When a sheet of HfSn2S4Se2 [C2/m] (3 layers) is calculated with PET-OMat-S+D3(BJ) (machine-learned potential), the cleavage energy is 0.36 J m⁻². We ran MS1 on the (001) surface of Pt2GaSi [P21/m] (18.7 Å film) and found that its work function Φ is 4.13 eV. When Ti$_{8}$AlS$_{9}$ [R3m] (close pair) is calculated with GFN1-xTB (tight binding) (remark: doubtful: it includes the strain energy of another functional's geometry), the pair interaction energy (negative = attractive) is 0.975 eV. We ran r2SCAN on the (100) surface of CuAl2AsSe2 [I-4m2] (9.9 Å film) and found that its γ$_{surf}$ is 0.67 J m⁻². When neutral $\mathrm{v_{Ba}}$ (next to 1 Ag and 2 Rh) in Ba$_{8}$Rh$_{3}$Ag [R$\bar{3}$m] (24-atom cell) is calculated with HSE06, the N(E) within ~0.4 eV of E$_{F}$ is 0.578 states/eV per atom. When Co$_{2}$ZnAl$_{3}$ [P4/mmm] is calculated with SevenNet-0 (machine-learned potential) (remark: doubtful: it relaxed to a cell whose proportions differ from the given one's by over 8%), the volume is 13.1 A^3/atom. We ran r2SCAN on neutral $\mathrm{Pt_{Y}}$ in YPt$_{2}$Zn [P4/mmm] (32-atom cell) and found that its mean radial displacement of the defect's first coordination shell (positive outward) is -0.020 Å and its max. displacement of host atoms is 0.203 Å. When the (10$\bar{1}$0) surface plane of LaScPd$_{2}$Ga$_{2}$ [P$\bar{3}$m1] (3.8 Å film) is calculated with vdW-DF (remark: doubtful), the work function Φ is 3.95 eV.